Calculated properties

With DFT-HSE06, we obtain for Cs2Li3GaO4 in Ibam an enthalpy of formation of -1.77 eV per atom.

Calculations on Sr2Ti3O8 in C2/m with DFT-r2SCAN (remark: without LO-TO splitting) yield a highest optical phonon frequency at Γ of 694 cm^-1.